Calculated properties

Within ωB97X-D3(BJ), the transition state of the gas-phase reaction Ru(C2H5)Cp(CO)2 + Si(NH2)(OSiH3)3 → Ru(NHSi(OSiH3)3)Cp(CO)2 + C2H6 (singlet path, step 3 of 3; second reactant: a molecular model of an amino group on oxide; surface modeled: silicon oxynitride) is found to have a H-C bond distance (bond that forms during the reaction) of 1.10 Å and a Mayer bond order of the H–C bond formed in the reaction of 0.96. the transition state of the gas-phase protolysis Ir(MeCp)(cod) + N2H4 → Ir(NH2NH)(cod) + MeCpH (singlet path; MeCpH: 1-methylcyclopentadiene, cod: 1,5-cyclooctadiene) was studied in ωB97X-D3(BJ), where its bond-forming H···C distance equals 1.22 Å and its MBO(H···C) for the bond being formed equals 0.67. the reactant-side complex (gas-phase protolysis, AlH(CH3)2 + H2O2 → AlH(CH3)(OOH) + CH4) (S = 0) was studied in ωB97X-D3(BJ), where its H-C bond distance (bond that forms during the reaction) equals 2.93 Å and its Mayer bond order of the H–C bond formed in the reaction equals 0.00. Within ωB97X-D3(BJ), the product complex of the gas-phase protolysis Ir(EtCp)(CO)2 + HCl → IrCl(CO)2 + EtCpH (singlet; EtCpH: 1-ethylcyclopentadiene) is found to have a H-C bond distance (bond that forms during the reaction) of 1.10 Å and a Mayer bond order of the H–C bond formed in the reaction of 0.92. Within ωB97X-D3(BJ), the gas-phase protolysis NbCp(CO)4 + HCOOH → Nb(HCOO)(CO)4 + CpH is found to have a r_H–C (new bond in product 2) of 1.11 Å and a Mayer bond order of the new H-C bond in the second product of 0.92. the gas-phase reaction of (η5-C5H5)Ni(NO) with N2H4 to form Ni(NH2NH)(NO) and C5H6 was studied in ωB97X-D3(BJ), where its r_H–C (new bond in product 2) equals 1.11 Å and its Mayer bond order of the new H-C bond in the second product equals 0.92. the product complex of the gas-phase protolysis Co(EtCp)2 + HI → Co(EtCp)I + EtCpH (doublet; EtCpH: 1-ethylcyclopentadiene) was studied in ωB97X-D3(BJ), where its H-C bond distance (bond that forms during the reaction) equals 1.10 Å and its Mayer bond order of the H–C bond formed in the reaction equals 0.92. Within ωB97X-D3(BJ), the transition state of the gas-phase protolysis Rh(CH2CHCHCH2)Cp + CH3CH2OH → Rh(CH2CHCHCH2)(CH3CH2O) + CpH (singlet pathway) is found to have a bond-forming H···C distance of 1.32 Å and a MBO(H···C) for the bond being formed of 0.56. Within ωB97X-D3(BJ), the transition state of the gas-phase silylation MoHCp(CO)3 + SiH4 → MoH(SiH3)(CO)3 + CpH (singlet pathway) is found to have a bond-forming H···C distance of 1.76 Å and a MBO(H···C) for the bond being formed of 0.27. the reactant complex of the gas-phase protolysis Al(CH3O)(CH3)Cl + CH3OH → Al(CH3O)2Cl + CH4 (singlet) was studied in ωB97X-D3(BJ), where its H-C bond distance (bond that forms during the reaction) equals 3.27 Å and its Mayer bond order of the H–C bond formed in the reaction equals 0.00. the transition state of the gas-phase silylation Mo(CH2CHCH2)Cp(CO)2 + SiH2Cl2 → Mo(SiHCl2)Cp(CO)2 + CH3CHCH2 (singlet pathway) was studied in ωB97X-D3(BJ), where its bond-forming H···C distance equals 1.65 Å and its MBO(H···C) for the bond being formed equals 0.22. the transition state of the gas-phase protolysis Ru(dmpd)2 + CH3OH → Ru(CH3O)(dmpd) + Hdmpd (singlet path; Hdmpd: 2,4-dimethyl-1,3-pentadiene, dmpd: 2,4-dimethylpentadienyl) was studied in ωB97X-D3(BJ), where its bond-forming H···C distance equals 1.32 Å and its MBO(H···C) for the bond being formed equals 0.60. the transition state of the gas-phase protolysis Pt(CH3)2CpCl + HCl → Pt(CH3)CpCl2 + CH4 (singlet channel, step 2 out of 2) was studied in ωB97X-D3(BJ), where its H-C bond distance (bond that forms during the reaction) equals 1.12 Å and its Mayer bond order of the H–C bond formed in the reaction equals 0.81. Within ωB97X-D3(BJ), the reactant-side complex (gas-phase protolysis, B(CH3)3 + N2H4 → B(CH3)2(NHNH2) + CH4) (S = 0) is found to have a H-C bond distance (bond that forms during the reaction) of 2.68 Å and a Mayer bond order of the H–C bond formed in the reaction of 0.00. the transition state of the gas-phase protolysis Ru(C2H5)Cp(CO)2 + PH3 → Ru(PH2)Cp(CO)2 + C2H6 (singlet pathway) was studied in ωB97X-D3(BJ), where its bond-forming H···C distance equals 1.54 Å and its MBO(H···C) for the bond being formed equals 0.27. Within ωB97X-D3(BJ), the transition state of the gas-phase protolysis B(CH3)(NH2)2 + NH3 → B(NH2)3 + CH4 (singlet path) is found to have a bond-forming H···C distance of 1.45 Å and a MBO(H···C) for the bond being formed of 0.40. the gas-phase silylation NiCp(NO) + SiH4 → Ni(SiH3)(NO) + CpH was studied in ωB97X-D3(BJ), where its r_H–C (new bond in product 2) equals 1.11 Å and its Mayer bond order of the new H-C bond in the second product equals 0.92.